We ran ωB97M-V without VV10//ωB97X-D3(BJ) on gaseous RhH(CO)3 (name: tricarbonylhydridorhodium) (remark: not checked against measurements) and found that its rotationally averaged electronic polarisability in the static limit is 12.2 Å3.

When an O atom (bonded to 1 In and 1 Ga at 1.80 to 2.03 Å) in amorphous In-Ga-Zn oxide (In:Ga:Zn = 1:4:1) (defect-free, quenched sample 2) is calculated with r²SCAN with semicore states (remark: such values missed their lab check; a learned potential made the glass), the ¹⁷O quadrupolar coupling constant C_Q is 5.14 MHz.

When β-palladium monohydride (structure optimized with r2SCAN) is calculated with r²SCAN + spin-orbit coupling + Boltzmann transport with a constant mean free path (remark: the same calculation in r2SCAN missed its lab check; the lattice has imaginary phonons at 295 K in one or more functionals), the 295 K Hall concentration (unsigned, from the mean Hall coefficient) is 24.8 ×10²² cm⁻³ and the Hall mobility per nm of mean free path at 295 K is 0.281 cm² V⁻¹ s⁻¹.

We ran r²SCAN+rVV10 on monoclinic (P21/c) HfO2 with Ta on 3.12% of cation sites and N on 1.56% of anion sites (no applied stress, one SQS realization with cell contents Hf31TaO63N) and found that its orientationally averaged static dielectric constant, clamped cell is 17.7, its smallest principal component of the clamped static dielectric tensor is 14.3, its intermediate principal value of the clamped static dielectric tensor is 18.6 and its highest principal static k value at fixed strain is 20.0.

When the gas-phase dissociative electron attachment e⁻ + InMe(OtBu) → In(OtBu) + CH3⁻ is calculated with B2GP-PLYP-D3(BJ)//ωB97X-D3(BJ) (remark: not checked against measurements), the thermochemical threshold Eth(0 K) is 0.60 eV.

We ran binary-encounter-Bethe (BEB) theory on Hartree-Fock orbitals with an ωB97M-V threshold on gaseous H2 (name: hydrogen) and found that its total electron-impact ionization cross section at the peak is 0.908 Å².

When the etch step (*Si)GeF3 + HF(g) → *SiH + GeF4(g) (HF breaking the last Ge-Si back bond) on Si(111) surface with each topmost Si atom bonded to one H atom (1.15 nm² surface cell) is calculated with HSE06-D3(BJ)//r²SCAN+rVV10 (remark: its k-points omit Γ, so the gap may be too wide), the calculated electronic gap of the starting thin slab model, counting surface states is 1.85 eV, the highest occupied level of the slab relative to the vacuum level before reaction is -6.23 eV, the vacuum-referenced lowest unoccupied eigenvalue of the slab prior to the step is -4.38 eV, the calculated electronic band gap of the thin slab in the transition structure, with surface states included is 1.86 eV, the calculated Eg (thin slab with surface states, after the step, any gaseous product desorbed) is 1.85 eV and the top of the slab's occupied states relative to vacuum at the end of the step, with any evolved gas removed is -5.27 eV.

When the reaction MoO(CH3)F3* + H* → MoOF3* + CH4* on Mo(110) is calculated with r²SCAN+rVV10//rev-vdW-DF2 (remark: this method puts whole depositions too far uphill), the ΔE of reaction with adsorbates at infinite separation is 0.28 eV.

We ran r²SCAN+rVV10 on the reaction Si-O + H2O → Si-OH + H-O of one molecule with one Si-O bond in non-crystalline SiOₓ of composition x = 1.5 (Si44O66 cell) (at one Si–O–Si linkage of 153°, 1.63 Å breaking bond selected for a low-energy final state, target Si bonded to 4 O, leaving O to 2 Si) (remark: this method missed its lab check on reaction energies; the glass is a bond-switching model) and found that its product-state energy with the free molecule plus empty glass as the zero of energy (negative = more stable) is -0.45 eV.

We ran HSE06 on r²SCAN geometries on an O atom (bonded to 1 Ga and 2 Zn; 3.76 Å from the defect) at interstitial H (charge -1; as a hydroxyl; nearest metals Zn at 2.4 Å, Ga at 2.6 Å, Ga at 2.7 Å, Zn at 3.0 Å and Ga at 3.0 Å) in amorphous multicomponent oxide with In, Ga and Zn cations in a mole ratio of 1:1:2 (remark: such values missed their lab check; a learned potential made the glass; metals trap two of the electrons, and in HSE06 such forms are almost never as stable as charge +1) and found that its ¹⁷O quadrupolar coupling constant C_Q is 4.95 MHz.

When hexagonal close-packed ruthenium (0001) with a thin melt-quenched Si3N4 cap layer (surface cell of 101 Å², layer of 48 atoms/nm², ensemble average over 2 samples) is calculated with PBEsol + Boltzmann transport (remark: the same calculation in r2SCAN missed its lab check; a learned potential made the layer), the degree of diffuse electron scattering, 1 - p (0 when purely specular) is 0.794 and the dρ/d(1/t) per surface in the thick-film limit is 5.71 μΩ cm nm.

When an N atom (bonded to 2 H and C, and to Rh of the surface) of intact adsorbed aniline on bare Rh(111) (coverage 1.01 per nm²) is calculated with r²SCAN ΔSCF on r²SCAN+rVV10 geometries (remark: its lab check passed, but had no case like this), the Fermi-referenced N 1s XPS binding energy calibrated to a single measured peak is 400.29 eV.